First-principles data

interstitial-type O defect near the boundary of non-crystalline HfO2 on non-crystalline InGaZn4O7, d = 1.2 Å from interface 1 into a-HfO2, bonding: 2 O (q = +2), 2 Hf + 1 Zn (q = -2) | TASK (remark: one site in one model; a metastable level in HSE06; the glass itself may hold the carrier; its depth differs with its charge; the same calculation in HSE06 missed its lab check) | Fermi level above the amorphous InGaZn4O7 VBM at which charge states +2 and +1 have equal formation energy 0.50 eV
oxygen vacancy with 2 incorporated fluorine atoms near the interface of amorphous Al2O3 on amorphous InGaZn4O7, d_int = 0.2 Å (in a-Al2O3, from interface #1) | HISS (remark: one site in one model; the same calculation in HSE06 missed its lab check) | Fermi level above the amorphous InGaZn4O7 VBM at which charge states +2 and 0 have equal formation energy 1.10 eV